[MACE-MPA-0 (machine-learned potential)] Li2CuRhO4 in P2/m, #10, Al incorporated on the Cu sublattice, 1 in 4: substitution energy = -6.02 eV
[GGA-PBEsol] Y4Au3Al in Pmm2, Cd substituting for Au (site 1 of 3), 1 in 12: substitution energy = 1.14 eV
[optB88-vdW] ZrCu4Al in F-43m, #216, Sn incorporated on the Al sublattice, 1 in 4 (remark: doubtful: it includes the strain energy of another functional's geometry): substitution energy = 0.71 eV
[GGA-PBEsol] La2Pt3Ga4Al in P-4m2, #115, Hf incorporated on the La sublattice, 1 in 8 (remark: doubtful): substitution energy = 1.70 eV
[rev-vdW-DF2] Sc3Zn4Si2 in P31m, #157, In incorporated on the Si sublattice, 1 in 6 (remark: doubtful: it includes the strain energy of another functional's geometry): substitution energy = 1.06 eV
[GGA-PBEsol] CsBF4 in Pnma, Ra substituting for Cs, 1 in 4 (remark: doubtful: the cell isn't fully relaxed): substitution energy = 1.57 eV
[r²SCAN] GaBP2 in P-4m2, Bi substituting for P, 1 in 16: substitution energy = 2.52 eV
[r²SCAN] SnSi4 in C2/c, Bi substituting for Si (site 2 of 4), 1 in 24 (remark: doubtful): substitution energy = 1.17 eV
[r2SCAN+rVV10] C15 NbCr2 in Fd-3m, #227, Au incorporated on the Nb sublattice, 1 in 8: substitution energy = 0.65 eV
[r²SCAN] β-BiNbO4, Hf incorporated on the Nb sublattice (site 2 of 2), 1 in 4 (remark: doubtful): substitution energy = -0.04 eV
[r²SCAN] Sr2Ca6Ir in Fm-3m, #225, Cu incorporated on the Ir sublattice, 1 in 4 (remark: doubtful): substitution energy = 1.35 eV
[LDA] Cu2ZnSnS4 in I-42m, #121, Ca incorporated on the Sn sublattice, 1 in 4 (remark: doubtful: it includes the strain energy of another functional's geometry): substitution energy = -1.59 eV
[WC] TiZrCN in P4mm, H substituting for C (next to 5 Ti and 1 Zr), 1 in 8 (remark: doubtful: it includes the strain energy of another functional's geometry): substitution energy = 0.46 eV
[r2SCAN+SOC] ordered Mg0.125Zn0.875S0.625Te0.375 in Cm, #8, Hg incorporated on the Zn sublattice (site 4 of 7), 1 in 14: substitution energy = 1.36 eV
[r2SCAN+SOC] Ba2Al in I4/mmm, #139, Zn incorporated on the Al sublattice, 1 in 9 (remark: doubtful): substitution energy = -0.23 eV
[MACE-MPA-0 (machine-learned potential)] Sn4Ge2S3Te3 in Pm, Bi substituting for Te (next to 6 Sn), 1 in 6: substitution energy = 1.07 eV
[GGA-PBEsol] Cu2Sn in P4/nmm, #129, Bi incorporated on the Sn sublattice, 1 in 8 (remark: doubtful): substitution energy = 0.53 eV
[PET-OMAD-S (machine-learned potential)] Ge4SiC in I-4m2, #119, Ga incorporated on the Ge sublattice (next to 2 C and 2 Ge), 1 in 20: substitution energy = -0.25 eV
[HSE] Sn2Si5 in P1, #1, Ge incorporated on the Si sublattice (site 7 of 10), 1 in 20: substitution energy = -0.03 eV
[r2SCAN+rVV10] Al6C3N2 in R-3m, #166, Ga incorporated on the Al sublattice (next to 3 C), 1 in 24: substitution energy = 1.26 eV
[HSE] Ag3PS4 in Pmn21, Rh substituting for P, 1 in 4: substitution energy = 1.92 eV
[GGA-PBEsol] Mg2Hf2Pt3 in R3m, #160, Ag incorporated on the Mg sublattice (13-fold site), 1 in 8: substitution energy = 1.08 eV
[MACE-MPA-0 (machine-learned potential)] Mn2Cr3GaS8 in R-3m, #166, Fe incorporated on the Mn sublattice, 1 in 4: substitution energy = 1.04 eV
[r²SCAN] ordered In0.75Al0.25As0.5Sb0.5 in C2, #5, Zn incorporated on the Al sublattice, 1 in 5: substitution energy = 0.79 eV
[OFR2] Pt2Ni2GeSi in P4mm, Co substituting for Ni, 1 in 8 (remark: doubtful: it includes the strain energy of another functional's geometry): substitution energy = 0.23 eV
[GGA-PBEsol] MgZn5S5Se in P3m1, #156, P incorporated on the Se sublattice, 1 in 4: substitution energy = 1.73 eV
[r2SCAN+SOC] Ta2CoAl3 in R-3m, #166, Ti incorporated on the Ta sublattice, 1 in 8: substitution energy = 0.06 eV
[HSE] Pt5AgSi in P4/mmm, #123, As incorporated on the Si sublattice, 1 in 4 (remark: doubtful: it includes the strain energy of another functional's geometry): substitution energy = 1.31 eV
[PET-OMat-S (machine-learned potential)] LaPtAl in Pnma, #62, Zn incorporated on the Pt sublattice, 1 in 8: substitution energy = 2.18 eV
[SevenNet-0 (machine-learned potential)] BaMg8Al4 in I4/mmm, #139, Au incorporated on the Mg sublattice (10-fold site), 1 in 32: substitution energy = -1.26 eV
[LDA] YPdZnGe2 in I-4m2, Li substituting for Pd, 1 in 5 (remark: doubtful: it includes the strain energy of another functional's geometry): substitution energy = 0.62 eV
[r²SCAN] SrPtAgGa2 in Cmme, #67, Cd incorporated on the Ag sublattice, 1 in 6: substitution energy = -0.13 eV